DFT results

- YPd2Mg3 in P6/mmm: GGA-PBEsol volume 19.6 Å^3/atom
- Pt4Si in P4/nmm: MACE-MPA-0 (machine-learned potential) volume 15.6 Å^3/atom